First-principles data

We ran transition-state theory on rev-vdW-DF2//r2SCAN+rVV10 on the reaction C2H2(g) → C2H2* (addition to dangling bonds; one C atom bonds to each site) at two neighbouring atoms of a step's edge (bare C and bare C) on H-precovered 4H-SiC(0001) surface with bilayer steps, bare only where the reaction needs open sites (lateral cell area of 2.62 nm²) (remark: r2SCAN+rVV10 missed its lab check on barriers; a spin crossing wasn't calculated) and found that its log rate (base 10, s⁻¹ per free site) with the gas at 1 Torr as the initial state, at 1100 °C is 3.0, its log rate (base 10, s⁻¹ per free site) with the gas at 1 Torr as the initial state, at 1350 °C is 3.1 and its log rate (base 10, s⁻¹ per free site) with the gas at 1 Torr as the initial state, at 1600 °C is 3.2.